DFT results

| Crystal | Symmetry | Case | Theory | Remark | Result |
|---|---|---|---|---|---|
| Sc3IrIn2Al3 | P-62m | - | DFT (PBEsol) | - | wavenumber of the lowest-lying optical phonon at the Brillouin zone centre (negative if imaginary) 100.3 cm⁻¹; phonon contribution to the basal-plane electrical resistivity at 300 K 27.62 μΩ·cm; ρ_ph(300 K) along c 22.55 μΩ·cm; λ_e-ph 0.201; 300 K electron mean free path 9.565 nm |
| ordered NaSn0.5Ge0.5Te2 | Fmm2 | - | r2SCAN meta-GGA | - | wavenumber of the lowest-lying optical phonon at the Brillouin zone centre (negative if imaginary) 24.46 cm⁻¹ |
| Mg2B | P-3m1 | - | PET-OMat-S (machine-learned potential) | - | wavenumber of the lowest-lying optical phonon at the Brillouin zone centre (negative if imaginary) 78.19 cm⁻¹ |
| Pd2V | Immm | uniaxial strain ∥ [001]: -0.8% | MEAM (force field) | - | wavenumber of the lowest-lying optical phonon at the Brillouin zone centre (negative if imaginary) 135.6 cm⁻¹ |
| Na2NiO2 | P-3m1 | - | r2SCAN meta-GGA | - | wavenumber of the lowest-lying optical phonon at the Brillouin zone centre (negative if imaginary) 42.05 cm⁻¹ |
| AuKICl | R3m | - | SevenNet-0 (machine-learned potential) | - | wavenumber of the lowest-lying optical phonon at the Brillouin zone centre (negative if imaginary) 37.83 cm⁻¹ |
| Ni2YGeAs | I4mm | at the lattice parameters of YNi2GeP | r2SCAN meta-GGA | - | wavenumber of the lowest-lying optical phonon at the Brillouin zone centre (negative if imaginary) 90.34 cm⁻¹ |
| ordered In1.5Al0.5Se3 | R3 | -0.75% equibiaxial strain in (0001) | r2SCAN meta-GGA | - | wavenumber of the lowest-lying optical phonon at the Brillouin zone centre (negative if imaginary) 53.24 cm⁻¹ |
| Bi2Ba5OS | P4/mmm | - | MACE-MPA-0 (machine-learned potential) | - | wavenumber of the lowest-lying optical phonon at the Brillouin zone centre (negative if imaginary) -100.2 cm⁻¹ |
| TaAl2C3 | P-3m1 | -2% equibiaxial strain in (10-10) | r2SCAN meta-GGA | - | wavenumber of the lowest-lying optical phonon at the Brillouin zone centre (negative if imaginary) 74.24 cm⁻¹ |
| AuScO2 | R-3m | - | DFT (PBEsol) | - | wavenumber of the lowest-lying optical phonon at the Brillouin zone centre (negative if imaginary) 111.7 cm⁻¹; average ε_∞ 7.635; long-wavelength index of refraction (isotropic average) 2.763 |
| ordered In0.8Ga0.2P0.8Sb0.2 | Imm2 | - | PET-MAD-S 1.6 (machine-learned potential) | - | wavenumber of the lowest-lying optical phonon at the Brillouin zone centre (negative if imaginary) 38.24 cm⁻¹ |
| ordered Ba0.5Sr0.5NbO3 | Fm-3m | under 10 GPa pressure | HISS | - | wavenumber of the lowest-lying optical phonon at the Brillouin zone centre (negative if imaginary) 99.79 cm⁻¹ |
| ordered Rb0.5Li0.5Br | Immm | under 1.5 GPa pressure | r2SCAN meta-GGA | - | wavenumber of the lowest-lying optical phonon at the Brillouin zone centre (negative if imaginary) 37.93 cm⁻¹; average ε_∞ 2.705; long-wavelength index of refraction (isotropic average) 1.645 |
| M'-yttrium orthotantalate | P2/c | -2% equibiaxial strain in (100) | DFT (PBEsol) | - | wavenumber of the lowest-lying optical phonon at the Brillouin zone centre (negative if imaginary) 124.1 cm⁻¹; average ε_∞ 4.758; long-wavelength index of refraction (isotropic average) 2.181 |
| PbPd5 | C2/m | - | PET-MAD-S 1.6 (machine-learned potential) | - | wavenumber of the lowest-lying optical phonon at the Brillouin zone centre (negative if imaginary) 75.87 cm⁻¹ |
| SnIn2MgAs4 | I-42m | +0.5% equibiaxial strain in (001) | DFT (PBEsol) | - | wavenumber of the lowest-lying optical phonon at the Brillouin zone centre (negative if imaginary) 53.60 cm⁻¹ |
| Al2AsSb | R3m | +0.5% uniaxial strain along [11-20] | r2SCAN meta-GGA | - | wavenumber of the lowest-lying optical phonon at the Brillouin zone centre (negative if imaginary) 64.62 cm⁻¹; average κ_L at 300 K 46.09 W m⁻¹ K⁻¹; lattice contribution to the thermal conductivity normal to the c axis at 300 K 49.23 W m⁻¹ K⁻¹; lattice thermal conductivity parallel to c (300 K) 39.79 W m⁻¹ K⁻¹; average κ_L at 300 K (isotopically pure) 47.20 W m⁻¹ K⁻¹ |
| Ca3S2Se | P-3m1 | -2.4% equibiaxial strain in (10-10) | r2SCAN meta-GGA | - | wavenumber of the lowest-lying optical phonon at the Brillouin zone centre (negative if imaginary) 117.1 cm⁻¹; average κ_L at 300 K 12.59 W m⁻¹ K⁻¹; lattice contribution to the thermal conductivity normal to the c axis at 300 K 13.21 W m⁻¹ K⁻¹; lattice thermal conductivity parallel to c (300 K) 11.34 W m⁻¹ K⁻¹; average κ_L at 300 K (isotopically pure) 13.39 W m⁻¹ K⁻¹ |
| AgLa5 | P4/mmm | +2% equibiaxial strain in (110) | HSE06 hybrid DFT | - | wavenumber of the lowest-lying optical phonon at the Brillouin zone centre (negative if imaginary) 39.26 cm⁻¹ |
| NiAg4Sn | C2/m | on the lattice of PdAg4Sn | MACE-MPA-0 (machine-learned potential) | - | wavenumber of the lowest-lying optical phonon at the Brillouin zone centre (negative if imaginary) 40.27 cm⁻¹ |
| AlGaBaSe4 | P4/nbm | under biaxial strain of +1.5% in the (001) plane, other dimensions fixed | rVV10 | - | wavenumber of the lowest-lying optical phonon at the Brillouin zone centre (negative if imaginary) 31.79 cm⁻¹ |
| Sn2NbSr3O9 | P-3m1 | - | HISS | doubtful: the run may have ended in a false, metastable or unconverged electronic or spin state | wavenumber of the lowest-lying optical phonon at the Brillouin zone centre (negative if imaginary) -758.1 cm⁻¹ |
| AuPd | C2/m | - | EAM (force field) | - | wavenumber of the lowest-lying optical phonon at the Brillouin zone centre (negative if imaginary) 62.33 cm⁻¹ |